{"compound": "amorphous In-Ga-Zn-O (In:Ga:Zn = 1:4:1)", "system": "O atom (bonded to 1 In, 1 Ga and 1 Zn at 1.81 to 2.12 Å), defect-free, melt-quenched sample 7", "method": "HSE06 on r²SCAN geometries", "remark": "such values missed their lab check; a learned potential made the glass", "oxygen-17 quadrupolar coupling C_Q [MHz]": 4.85}
{"compound": "a-InGaZnO₄ (cooling rate 3 K/ps)", "system": "O atom (bonded to 1 In, 2 Ga and 1 Zn; 3.23 Å from the defect) at an O vacancy holding one H (charge -1; as H on metal; the missing O was bonded to 2 Ga and 2 Zn; nearest metals Ga at 1.6 Å, Zn at 1.7 Å, Zn at 2.0 Å, Ga at 2.5 Å and Zn at 3.4 Å)", "method": "HSE06 on r²SCAN geometries", "remark": "such values missed their lab check; a learned potential made the glass; it may ionize in a larger cell; metals trap two of the electrons, and in HSE06 such forms are almost never as stable as charge +1", "oxygen-17 quadrupolar coupling C_Q [MHz]": -3.37}